Computed values

According to r²SCAN, Fe2TaSc(110) surface in Fm-3m (8.6 Å film) (remark: doubtful: it includes the strain energy of another functional's geometry) has a surface energy γ of 2.54 J/m2. At the GGA-PBEsol level, the (11-20) surface of LiSn2As2 in R-3m (6.0 Å film) shows a surface energy γ of 0.59 J/m2. According to SevenNet-l3i5 (machine-learned potential), the (11-20) surface of RhCo in P-6m2 (5.2 Å film) has a surface energy γ of 2.16 J/m2. At the r2SCAN+D4 level, GaInAsP(11-20) surface in P3m1 (4.1 Å film) (remark: doubtful: it includes the strain energy of another functional's geometry) shows a surface energy γ of 0.61 J/m2.